Calculated properties

When the reaction W(CO)4* → W(CO)4(g) at the added W atom (originally bonded to 4 W) on W(110) surface with an adatom (1.77 nm² surface cell) is calculated with RPBE//r2SCAN+rVV10 (remark: not checked against measurements; a state may be metastable), the desorption energy of the etch product is 4.54 eV.
We ran r2SCAN+rVV10 on a surface Mo atom (bonded to 10 Mo, and to 2 C and O of the adsorbate; 0.1 Å above the adsorbate-free surface's top heavy atom) beside intact adsorbed Ru(acac)3 on pristine molybdenum (110) substrate (coverage = 0.65/nm2) (remark: partly dissociated, with a bond stretched by over 18%; at best metastable, as a reacted form is lower) and found that its shortest bond length Mo-Mo is 2.57 Å, its longest bond length Mo-Mo is 3.37 Å, its shortest bond length Mo-C (to the adsorbate) is 2.12 Å, its longest bond length Mo-C (to the adsorbate) is 2.48 Å and its bond length Mo-O (to the adsorbate) is 2.14 Å.
We ran G0W0@ωB97X-D3(BJ)//ωB97X-D3(BJ) on gaseous TeCl(NiPr2) (name: chloro(diisopropylamido)tellurium) (remark: not checked against measurements) and found that its binding energy of occupied level 14 (counted from the highest, with levels of like energy grouped) is 15.8 eV, its binding energy of occupied level 15 (counted from the highest, with levels of like energy grouped) is 16.6 eV, its binding energy of occupied level 16 (counted from the highest, with levels of like energy grouped) is 17.7 eV, its binding energy of occupied level 17 (counted from the highest, with levels of like energy grouped) is 19.8 eV, its binding energy of occupied level 18 (counted from the highest, with levels of like energy grouped) is 20.1 eV and its binding energy of occupied level 19 (counted from the highest, with levels of like energy grouped) is 22.5 eV.
When a Re-for-Al substitution (ReAl) in ordered AlSb0.5As0.5 in P-4m2 (ordered alloy, elemental reference states for all atomic chemical potentials) is calculated with r2SCAN+rVV10 with HSE06 band edges (remark: not checked against measurements), the formation energy with Fermi level in mid gap is 3.92 eV and the most stable charge with Fermi level in mid gap is 0.00 e.
When an O atom (in CHO2; bonded to C, and to Ti of the surface; one of 2 alike) of the adsorbed product of the step OH* + HCOOH → O2CH* + H2O on OH-terminated anatase TiO2(001) (4.7 terminal OH nm⁻²) (coverage = 0.78/nm2) is calculated with r2SCAN ΔSCF on r2SCAN+rVV10 geometries (remark: the real surface's full reconstruction is left out; the product may have lower forms), the core-level O 1s binding energy (from the vacuum level of the adsorbate-free surface, calibrated to one measured line) is 538.10 eV, the core-level O 1s binding-energy shift (relative to the substrate's own line) is 2.44 eV, the initial-state part of the O 1s shift (relative to the substrate's own line) is 0.87 eV and the final-state (screening) part of the O 1s shift (relative to the substrate's own line) is 1.57 eV.
We ran r2SCAN on HSE06 geometries on a Ca-for-Ga substitution paired with a P-for-N substitution (CaGa–PN) in alpha-GaN (charge 0, spin 1/2, about C3v symmetry, nucleus: Ga with 4 N at 1.94 to 1.95 Å, 4.48 Å from the atom with the most spin, mean of 6 alike) and found that its quadrupole coupling eQVzz/h of ⁶⁹Ga is 3.26 MHz and its net spin on the atom (in its Voronoi cell) is 0.001 electrons.
We ran r2SCAN on r2SCAN+rVV10 geometries on reacted SiMe3Cl (split into C3H9Si (on O) and Cl (on Al)) on bare (1-102) surface of α-Al2O3 (coverage = 0.82/nm2) (remark: other products may be lower) and found that its shift of the vacuum level by the adsorbate (relative to the adsorbate-free surface) is -0.04 eV.
We ran DFT (r2SCAN) on La on Hf's site near the interface of amorphous HfO2 on amorphous InGaZn4O7 (0.8 Å into the amorphous HfO2 from interface 1, at a site bonded to 5 O) (remark: one site in one model; involves a charge at which the stack's own anions bond to each other; the same calculation in HSE06 missed its lab check) and found that its transition level above valence band of amorphous InGaZn4O7 (+1/-1) is 0.81 eV.
We ran r2SCAN+rVV10 on the band of the O-H stretch of OH bonded to Si (one mode per cell) at the reacting site after the step O-SiMe3* + SiCl4 → O-SiCl3* + SiMe3Cl (earlier: SiMe3(NMe2) binds at O-H and loses NMe2 as HNMe2) on α-cristobalite SiO2(101) with 4.9 single silanols per nm² (1.6 nm² cell) (remark: the product may have lower forms) and found that its mean length of the stretching bonds is 0.960 Å and its Cartesian force constant between the bond's two atoms (along the bond) is 50.4 eV/Å².
When an intermediate of the gas-phase ligand exchange WBr5 + Al(CH3)2Cl → WBr4Cl + Al(CH3)2Br (doublet, with both the old and the new bonds) is calculated with ωB97M-V//ωB97X-D3(BJ) (remark: not checked against measurements; strong spin-orbit coupling is left out), the enthalpy at 298 K relative to the separated reactants is -95.0 kJ/mol.
We ran DFT (r2SCAN) on Be on Al's site next to a vacancy of As in zinc-blende AlAs in F-43m (charge 0, C3v symmetry, local vibrational mode: the highest of 2, 2-fold degenerate) and found that its harmonic wavenumber is 550 cm-1 and its harmonic wavenumber (64-site cell, one k-point) is 556 cm-1.
When an ordered alloy with W on 1 of 16 Ru sites in Ru in P63/mmc (neutral Ru15W cell of symmetry P-6m2) is calculated with DFT (PBEsol), the mean lattice constant a (of the host's cell) is 2.699 Å and the mean lattice constant c (of the host's cell) is 4.268 Å.